Simulation summary

RPBE run on near-interface oxygen vacancy at SiO2/4H-SiC(11-20), 3.2 Å into the amorphous SiO2 from interface 1, total charge 0, reaction: Si-Si + H2 → Si-H + H-Si (remark: one path at one site in one model; may include a change elsewhere in the stack; not checked against measurements) finished: initial-state energy, E_IS, with the lone neutral site and H2 in the gas phase as the energy zero = 0.35 eV, energy at the top of the minimum-energy path relative to the unreacted neutral site and isolated H2 = 2.96 eV, ΔE_FS vs. neutral site + H2(g) = 0.61 eV
RPBE//rev-vdW-DF2 run on elementary step C2H5* → CH3* + CH2* over Al/Cu-terminated CuAl2(101) (θ phase) (remark: not checked against measurements) finished: reaction energy relative to isolated adsorbed species, without coadsorbate interactions = 0.54 eV
r2SCAN meta-GGA run on single H atom inserted into amorphous Ru80P20, in equilibrium with ideal H2(g), most favorable site 50% filled, mean across cells (remark: this method missed its lab check on diffusion barriers; a learned potential made the glass) finished: base-10 logarithm of the gas pressure in bar at 25 °C = 6.2, base-10 logarithm of the gas pressure in bar at 100 °C = 6.3, base-10 logarithm of the gas pressure in bar at 400 °C = 6.4
a mean-field microkinetic model on r2SCAN+rVV10//rev-vdW-DF2 (worse than guessing on published processes) run on thermal ALD of NiSi on Ni/Si-terminated NiSi(111) from Ni(Me-amd)2, then SiH3CH3, doses: 10 Pa for 2 s then 100 Pa for 10 s, with 5 s purges, Me-amd: N,N'-dimethylacetamidinate (remark: this model missed its lab check; growth from the precursor alone may be false; the precursor already loosens a ligand as it lands; the model has no sink for the precursor's carbon, so any that stays limits growth; unlimited, CVD-like growth from an endless supply of gas, off the film's composition, with solid C favoured) finished: net growth per cycle (GPC) of Si at 200 °C = 0.017 atoms/nm²
r2SCAN ΔSCF on r2SCAN+rVV10 geometries run on hydroxylated m-HfO2(-111) with terminal and bridging OH coverages of 2.3 and 2.3 nm⁻², Hf atom (in C9H16HfN2; bonded to 2 N and 6 C, and to 2 O of the surface) of the adsorbed product of the step O-Hf(C5H5)(NMe2)2* + O → O-Hf(C5H5)(NMe2)(NMeCH2)* + OH (earlier: HfCp(NMe2)3 binds at O-H and loses NMe2 as HNMe2), coverage 0.76 × 10¹⁴ cm⁻² (remark: its lab check passed, but had no case like this; its calibration, in a metal, may not carry over; the product may have lower forms; less sure for a transition metal in a compound) finished: Hf 4f7/2 binding energy (referenced to the vacuum level of the adsorbate-free surface, calibrated to one measured line) = 20.93 eV
a mean-field microkinetic model on RPBE//rev-vdW-DF2 (worse than guessing on published processes) run on MeCpPtMe3/O3 thermal ALD of Pt on Pt(111), doses: 10 Pa for 2 s then 100 Pa for 10 s, with 5 s purges (remark: this model missed its lab check; depends on steps whose barriers are unknown; the model has no sink for the precursor's carbon, so any that stays limits growth; saturation is unsure, as dense layers rebuild the surface; etching; that may be false, as this functional puts deposition too far uphill; etching may be this functional's error) finished: net growth per cycle (GPC) of Pt at 400 °C = -6.2e+06 atoms/nm²
r2SCAN on r2SCAN+rVV10 geometries run on bare TiN(111), ending in Ti, Ru atom (bonded to 3 Ti of the surface) of reacted RuO4 (split into Ru (on Ti) and 4 × O (on Ti)), coverage 1.08 × 10¹⁴ cm⁻² (remark: other products may be lower) finished: ground-state QTAIM charge of Ru = -1.08 e, QTAIM charge of Ru in the presence of the core hole, including the hole's charge = -1.09 e, extra electrons in the adsorbate's Bader volumes with the core hole relative to the ground state (overestimate of charge transfer) = 1.02
DFT (PBEsol) run on bare α-quartz SiO2(0001), closed by siloxane bridges, band of the rock of CH3 bonded to N (the 3rd highest in wavenumber of 4 such; one mode per cell) at the reacting site after the step SiMe3(NMe2) → SiMe3* + NMe2*, 1.4 nm² cell (remark: such values missed their lab check in r2SCAN+rVV10; the product may have lower forms) finished: wave number (harmonic) = 1070 cm⁻¹